Calculated properties

r²SCAN+rVV10 gives the reaction Ti-O + H2O → Ti-OH + H-O of one molecule with one Ti-O bond in glassy TiSi₂O₆ (at one typical 1.8 Å bond of the attacked TiO5 unit, leaving O attached to 1 Si and 1 Ti, its other bond at 123° to this one) (remark: a learned potential made the glass; the attacked bond doesn't fully break) a calculated band gap Eg of the simulation cell (Γ point, product) of 3.60 eV.
r²SCAN+rVV10 predicts that the reaction Hf-N + HF → Hf-F + H-N of one molecule with one Hf-N bond in glassy Hf₂Si₂O₅N₂ (one 2.09 Å bond picked for low TS energy, with 3 O and 3 N on the attacked Hf and 1 Si and 2 Hf on the leaving N, whose other bonds make 111° and 122° with the reacting bond) (remark: a learned potential made the glass; the molecule falls apart with no barrier; the attacked bond doesn't fully break) has a calculated band gap Eg of the simulation cell (Γ point, product) of 3.30 eV.
PBE0-D3(BJ) on r²SCAN+rVV10 geometries predicts that the reaction Si-N + HCl → Si-Cl + H-N of one molecule with one Si-N bond in amorphous SiOCN with 11% H (modelled as Si40O40N18C10H14) (at one 1.69 Å bond picked for a low transition state, with the attacked Si bonded to 2 O and 2 N, and the leaving N to 1 H and 2 Si at angles of 117° and 135° to the bond) (remark: the glass is a bond-switching model; the highest of 2 saddles; the attacked bond doesn't fully break; a higher saddle may lie on the way) has a calculated transition-state band gap at Γ of 6.00 eV.
PBE0-D3(BJ) on r²SCAN+rVV10 geometries gives the reaction Al-O + HF → Al-F + H-O of one molecule with one Al-O bond in glassy Al₂SiO₅ (for cleavage of one 1.7 Å bond chosen for its low transition- and final-state energies, with attack on Al bound to 4 O and the leaving O bridging 2 Al at 126°) (remark: a learned potential made the glass; the molecule falls apart with no barrier; the attacked bond doesn't fully break) a calculated band gap Eg of the simulation cell (Γ point, product) of 6.65 eV.
PBE0-D3(BJ) on r²SCAN+rVV10 geometries gives the reaction P-O + H2O → P-OH + H-O of one molecule with one P-O bond in Si₂₈B₆P₄O₇₅ glass (a borophosphosilicate with Si, B and P in the atomic proportions 14:3:2) (one site selected for a low-lying product, d(P–O) = 1.58 Å, ∠P–O–Si = 122°, attacked P with 4 O neighbors, leaving O with 1 P and 1 Si) (remark: the glass is a bond-switching model) a calculated E_LUMO − E_HOMO at Γ for the starting cell without the molecule of 7.63 eV, a calculated HOMO–LUMO gap of the reactant-complex cell at Γ of 7.70 eV, a calculated transition-state band gap at Γ of 7.35 eV and a calculated band gap Eg of the simulation cell (Γ point, product) of 7.53 eV.
PBE0-D3(BJ) on r²SCAN+rVV10 geometries gives the reaction In-O + H2O → In-OH + H-O of one molecule with one In-O bond in glassy In₂O₃ (one bond chosen for a low-lying TS, d(In–O) = 2.02 Å, ∠In–O–In = 98° and 138° from this bond, 6 O on the attacked In, 3 In on the leaving O) (remark: a learned potential made the glass) a calculated E_LUMO − E_HOMO at Γ for the starting cell without the molecule of 2.84 eV and a calculated HOMO–LUMO gap of the reactant-complex cell at Γ of 2.87 eV.
r²SCAN+rVV10 predicts that the reaction Si-O + H2O → Si-OH + H-O of one molecule with one Si-O bond in glassy HfSiO₄ (attack on Si with 4 O ligands, at one bond of length 1.65 Å selected for a low TS, leaving O attached to 1 Si and 2 Hf at 102° and 127° relative to the bond) (remark: a learned potential made the glass; the highest of 2 saddles; the attacked bond doesn't fully break; a higher saddle may lie on the way) has a calculated transition-state band gap at Γ of 4.96 eV.
PBE0-D3(BJ) on r²SCAN+rVV10 geometries gives the reaction Si-N + CH3OH → Si-OCH3 + H-N of one molecule with one Si-N bond in hydrogenated amorphous silicon nitride (SiN:H) with 20% H (modelled as Si44N62H26) (at one 1.76 Å bond picked as typical, with the attacked Si bonded to 4 N, and the leaving N to 3 Si at angles of 120° and 122° to the bond) (remark: the glass is a bond-switching model; the highest of 2 saddles; the attacked bond doesn't fully break; a higher saddle may lie on the way) a calculated transition-state band gap at Γ of 6.10 eV.
PBE0-D3(BJ) on r²SCAN+rVV10 geometries gives the reaction Si-CH3 + H2O → Si-OH + CH4 of one molecule with one Si-CH3 bond in carbon-doped oxide (SiCOH) with one CH3 per Si (amorphous Si₂₂C₂₂O₃₃H₆₆ model) (attack at the Si of one SiO3C1 unit, 1.84 Å bond taken as typical, leaving C attached to 3 H and 1 Si at 109°, 112° and 112° to this bond) (remark: the glass is a bond-switching model) a calculated E_LUMO − E_HOMO at Γ for the starting cell without the molecule of 7.60 eV, a calculated HOMO–LUMO gap of the reactant-complex cell at Γ of 7.62 eV, a calculated transition-state band gap at Γ of 7.28 eV and a calculated band gap Eg of the simulation cell (Γ point, product) of 7.65 eV.
PBE0-D3(BJ) on r²SCAN+rVV10 geometries gives the reaction Si-H + H2O → Si-OH + H2 of one molecule with one Si-H bond in hydrogenated amorphous silicon carbonitride (SiCN:H) with 39% H (modelled as Si36N22C28H54) (at one 1.48 Å bond picked for a low product, with the attacked Si bonded to 2 H, 1 N and 1 C, and the leaving H to 1 Si) (remark: the glass is a bond-switching model) a calculated E_LUMO − E_HOMO at Γ for the starting cell without the molecule of 5.49 eV, a calculated HOMO–LUMO gap of the reactant-complex cell at Γ of 5.36 eV, a calculated transition-state band gap at Γ of 5.44 eV and a calculated band gap Eg of the simulation cell (Γ point, product) of 5.58 eV.
PBE0-D3(BJ) on r²SCAN+rVV10 geometries predicts that the reaction Ta-O + H2O → Ta-OH + H-O of one molecule with one Ta-O bond in glassy Ta₂O₅ (single 1.85 Å bond picked for low TS energy, attacked Ta 5-fold coordinated by O, leaving O 2-fold coordinated by Ta, bond angle at that O 134°) (remark: a learned potential made the glass; the attacked bond doesn't fully break) has a calculated band gap Eg of the simulation cell (Γ point, product) of 5.47 eV.
r²SCAN+rVV10 predicts that the reaction In-O + H2O → In-OH + H-O of one molecule with one In-O bond in glassy InGaZnO₄ (at one 2.1 Å bond picked for a low product, with the attacked In bonded to 5 O, and the leaving O to 2 In and 2 Zn at angles of 101°, 119° and 128° to the bond) (remark: a learned potential made the glass) has a calculated E_LUMO − E_HOMO at Γ for the starting cell without the molecule of 1.43 eV.
r²SCAN+rVV10 gives the reaction Si-O + HF → Si-F + H-O of one molecule with one Si-O bond in x = 1.5 composition of a-SiOₓ modeled by Si₄₄O₆₆ (at a typical bond of length 1.63 Å, where the Si under attack has 3 O and 1 Si neighbors and the departing O has 2 Si, at 137° to the bond) (remark: the glass is a bond-switching model) a calculated E_LUMO − E_HOMO at Γ for the starting cell without the molecule of 3.04 eV, a calculated HOMO–LUMO gap of the reactant-complex cell at Γ of 3.16 eV, a calculated transition-state band gap at Γ of 2.92 eV and a calculated band gap Eg of the simulation cell (Γ point, product) of 2.97 eV.
PBE0-D3(BJ) on r²SCAN+rVV10 geometries gives the reaction La-O + H2O → La-OH + H-O of one molecule with one La-O bond in glassy La₂Si₂O₇ (at one typical 2.64 Å bond of the attacked LaO8 unit, leaving-group O attached to 1 Si and 3 La, its other bonds at 94°, 98° and 113° to this one) (remark: a learned potential made the glass) a calculated E_LUMO − E_HOMO at Γ for the starting cell without the molecule of 6.96 eV and a calculated HOMO–LUMO gap of the reactant-complex cell at Γ of 7.03 eV.
PBE0-D3(BJ) on r²SCAN+rVV10 geometries gives the reaction P-O + NH3 → P-NH2 + H-O of one molecule with one P-O bond in phosphosilicate glass with one P to eight Si (modelled as Si32P4O74) (at one 1.55 Å bond picked as typical, with the attacked P bonded to 4 O, and the leaving O to 1 P and 1 Si at an angle of 147° to the bond) (remark: the glass is a bond-switching model) a calculated E_LUMO − E_HOMO at Γ for the starting cell without the molecule of 7.79 eV, a calculated HOMO–LUMO gap of the reactant-complex cell at Γ of 6.67 eV, a calculated transition-state band gap at Γ of 6.56 eV and a calculated band gap Eg of the simulation cell (Γ point, product) of 6.78 eV.
PBE0-D3(BJ) on r²SCAN+rVV10 geometries predicts that the reaction Ti-O + HF → Ti-F + H-O of one molecule with one Ti-O bond in glassy TiO₂ (one representative bond, d(Ti–O) = 1.95 Å, forming ∠Ti–O–Ti = 107° and 135°, attacked Ti bound to 6 O, leaving O to 3 Ti) (remark: a learned potential made the glass) has a calculated E_LUMO − E_HOMO at Γ for the starting cell without the molecule of 4.96 eV.
r²SCAN+rVV10 gives the reaction Si-O + HCl → Si-Cl + H-O of one molecule with one Si-O bond in organosilicate glass (SiCOH) with two methyl groups to three Si (modelled as Si27C18O45H54) (at one 1.64 Å bond picked for a low product, with the attacked Si bonded to 3 O and 1 C, and the leaving O to 2 Si at an angle of 140° to the bond) (remark: the glass is a bond-switching model) a calculated E_LUMO − E_HOMO at Γ for the starting cell without the molecule of 6.12 eV, a calculated HOMO–LUMO gap of the reactant-complex cell at Γ of 6.16 eV, a calculated transition-state band gap at Γ of 5.64 eV and a calculated band gap Eg of the simulation cell (Γ point, product) of 6.21 eV.
PBE0-D3(BJ) on r²SCAN+rVV10 geometries predicts that the reaction Si-C + H2 → Si-H + H-C of one molecule with one Si-C bond in amorphous SiBCN (hydrogen content 8 at.%, cell composition Si₂₈B₂₄N₅₄C₈H₁₀) (one 1.82 Å bond picked for low TS energy, with 3 N and 1 C on the attacked Si and 1 B and 2 Si on the leaving C, whose other bonds make 106° and 133° with the reacting bond) (remark: the glass is a bond-switching model; this glass's gap and easiest reactions may be those of defects) has a calculated E_LUMO − E_HOMO at Γ for the starting cell without the molecule of 3.95 eV and a calculated HOMO–LUMO gap of the reactant-complex cell at Γ of 3.96 eV.
r²SCAN+rVV10 gives the reaction Al-N + H2 → Al-H + H-N of one molecule with one Al-N bond in glassy AlN (one typical site: 1.97 Å bond, attacked Al with 4 N neighbors, leaving N with 4 Al neighbors, angles to the bond 89°, 107° and 112°) (remark: a learned potential made the glass; leaves out any barrier to the bond's final parting) a calculated transition-state band gap at Γ of 2.69 eV.
PBE0-D3(BJ) on r²SCAN+rVV10 geometries gives the reaction Al-O + H2 → Al-H + H-O of one molecule with one Al-O bond in glassy Al₂O₃ (one site selected for a low-lying transition state and product, d(Al–O) = 1.83 Å, ∠Al–O–Al = 118° and 148° involving this bond, attacked Al with 5 O neighbors, leaving O with 3 Al) (remark: a learned potential made the glass) a calculated E_LUMO − E_HOMO at Γ for the starting cell without the molecule of 6.23 eV, a calculated HOMO–LUMO gap of the reactant-complex cell at Γ of 6.34 eV, a calculated transition-state band gap at Γ of 6.31 eV and a calculated band gap Eg of the simulation cell (Γ point, product) of 5.69 eV.
PBE0-D3(BJ) on r²SCAN+rVV10 geometries predicts that the reaction Hf-O + CH3OH → Hf-OCH3 + H-O of one molecule with one Hf-O bond in glassy HfO₂ (one 2.25 Å bond screened for low product energy, nearest neighbours 6 O for the attacked Hf and 3 Hf for the leaving O, whose remaining bonds lie 106° and 140° from this one) (remark: a learned potential made the glass; the molecule splits at another bond first; the attacked bond doesn't fully break) has a calculated band gap Eg of the simulation cell (Γ point, product) of 6.46 eV.
PBE0-D3(BJ) on r²SCAN+rVV10 geometries predicts that the reaction Si-O + H2 → Si-H + H-O of one molecule with one Si-O bond in FSG (SiOF) with 7 at.% F (modeled as Si₃₆F₈O₆₈) (single typical site: bond length 1.62 Å, Si under attack with 4 O neighbors, departing O with 2 Si neighbors and a bond angle of 128°) (remark: the glass is a bond-switching model) has a calculated E_LUMO − E_HOMO at Γ for the starting cell without the molecule of 8.47 eV, a calculated HOMO–LUMO gap of the reactant-complex cell at Γ of 8.52 eV and a calculated band gap Eg of the simulation cell (Γ point, product) of 8.10 eV.
r²SCAN+rVV10 predicts that the reaction Si-O + NH3 → Si-NH2 + H-O of one molecule with one Si-O bond in glassy MgSiO₃ (single typical site: bond length 1.63 Å, Si under attack with 4 O neighbors, departing O with 2 Si neighbors and a bond angle of 125°) (remark: a learned potential made the glass) has a calculated E_LUMO − E_HOMO at Γ for the starting cell without the molecule of 4.24 eV, a calculated HOMO–LUMO gap of the reactant-complex cell at Γ of 4.28 eV, a calculated transition-state band gap at Γ of 4.30 eV and a calculated band gap Eg of the simulation cell (Γ point, product) of 4.23 eV.
PBE0-D3(BJ) on r²SCAN+rVV10 geometries predicts that the reaction Si-O + H2O → Si-OH + H-O of one molecule with one Si-O bond in x = 1.75 composition of a-SiOₓ modeled by Si₄₀O₇₀ (single 1.63 Å bond picked for low TS energy, attacked Si 4-fold coordinated by O, leaving O 2-fold coordinated by Si, bond angle at that O 137°) (remark: the glass is a bond-switching model) has a calculated E_LUMO − E_HOMO at Γ for the starting cell without the molecule of 6.54 eV, a calculated HOMO–LUMO gap of the reactant-complex cell at Γ of 6.52 eV, a calculated transition-state band gap at Γ of 6.60 eV and a calculated band gap Eg of the simulation cell (Γ point, product) of 6.62 eV.
PBE0-D3(BJ) on r²SCAN+rVV10 geometries gives the reaction As-As + H2O → As-OH + H-As of one molecule with one As-As bond in glassy As₂Se₃ (at one 2.57 Å bond picked as typical, with the attacked As bonded to 2 Se and 1 As, and the leaving As to 2 Se and 1 As at angles of 96° and 97° to the bond) (remark: a learned potential made the glass) a calculated E_LUMO − E_HOMO at Γ for the starting cell without the molecule of 2.62 eV, a calculated HOMO–LUMO gap of the reactant-complex cell at Γ of 2.59 eV and a calculated band gap Eg of the simulation cell (Γ point, product) of 2.59 eV.
PBE0-D3(BJ) on r²SCAN+rVV10 geometries gives the reaction Sr-O + H2O → Sr-OH + H-O of one molecule with one Sr-O bond in glassy SrTiO₃ (at one typical 2.65 Å bond of the attacked SrO7 unit, leaving-group O attached to 1 Ti and 3 Sr, its other bonds at 101°, 116° and 125° to this one) (remark: a learned potential made the glass) a calculated E_LUMO − E_HOMO at Γ for the starting cell without the molecule of 5.25 eV, a calculated HOMO–LUMO gap of the reactant-complex cell at Γ of 5.21 eV and a calculated band gap Eg of the simulation cell (Γ point, product) of 5.19 eV.
r²SCAN+rVV10 predicts that the reaction Si-N + H2O → Si-OH + H-N of one molecule with one Si-N bond in non-crystalline SiCN hydrogenated to 21 at.% H (cell formula Si₄₆N₃₂C₂₆H₂₈) (one representative bond, d(Si–N) = 1.79 Å, forming ∠Si–N–Si = 115° and 124°, attacked Si bound to 4 N, leaving N to 3 Si) (remark: the glass is a bond-switching model; this glass's gap and easiest reactions may be those of defects) has a calculated E_LUMO − E_HOMO at Γ for the starting cell without the molecule of 3.06 eV, a calculated HOMO–LUMO gap of the reactant-complex cell at Γ of 3.18 eV, a calculated transition-state band gap at Γ of 3.02 eV and a calculated band gap Eg of the simulation cell (Γ point, product) of 2.92 eV.
PBE0-D3(BJ) on r²SCAN+rVV10 geometries gives the reaction Si-OH + H2O → Si-OH + H2O of one molecule with one Si-OH bond in amorphous SiO2 with one OH group to six Si (modelled as Si36O75H6) (at one 1.62 Å bond picked for a low product, with the attacked Si bonded to 4 O, and the leaving O to 1 H and 1 Si at an angle of 116° to the bond) (remark: the glass is a bond-switching model; leaves out any barrier to the bond's final parting) a calculated transition-state band gap at Γ of 7.84 eV.
PBE0-D3(BJ) on r²SCAN+rVV10 geometries gives the reaction Si-H + HCl → Si-Cl + H2 of one molecule with one Si-H bond in hydrogenated amorphous SiC with 42 atomic percent hydrogen (simulated as Si₄₀C₄₄H₆₀) (at one typical bond of length 1.48 Å, where the Si under attack is bound to H at 1.48 Å and three C at 1.85, 1.87 and 1.89 Å, and the departing H to 1 Si) (remark: the glass is a bond-switching model) a calculated E_LUMO − E_HOMO at Γ for the starting cell without the molecule of 4.57 eV, a calculated HOMO–LUMO gap of the reactant-complex cell at Γ of 4.55 eV, a calculated transition-state band gap at Γ of 3.79 eV and a calculated band gap Eg of the simulation cell (Γ point, product) of 4.58 eV.
PBE0-D3(BJ) on r²SCAN+rVV10 geometries gives the reaction Y-O + HF → Y-F + H-O of one molecule with one Y-O bond in glassy Y₂Si₂O₇ (single representative site, r(Y–O) = 2.22 Å, 7 O on the attacked Y, 1 Si + 2 Y on the leaving O, angles to the bond 100°/131°) (remark: a learned potential made the glass) a calculated E_LUMO − E_HOMO at Γ for the starting cell without the molecule of 6.71 eV.
PBE0-D3(BJ) on r²SCAN+rVV10 geometries predicts that the reaction Si-N + HF → Si-F + H-N of one molecule with one Si-N bond in glassy Si₂N₂O (one bond chosen for a low-lying TS, d(Si–N) = 1.75 Å, ∠Si–N–Si = 115° and 154° from this bond, 4 N on the attacked Si, 3 Si on the leaving N) (remark: a learned potential made the glass) has a calculated E_LUMO − E_HOMO at Γ for the starting cell without the molecule of 5.91 eV and a calculated HOMO–LUMO gap of the reactant-complex cell at Γ of 6.07 eV.
PBE0-D3(BJ) on r²SCAN+rVV10 geometries gives the reaction B-N + H2 → B-H + H-N of one molecule with one B-N bond in amorphous sp²-bonded BN (at one 1.46 Å bond picked as typical, with the attacked B bonded to 3 N, and the leaving N to 3 B at angles of 119° and 129° to the bond) (remark: the glass is a bond-switching model) a calculated E_LUMO − E_HOMO at Γ for the starting cell without the molecule of 4.03 eV and a calculated HOMO–LUMO gap of the reactant-complex cell at Γ of 4.03 eV.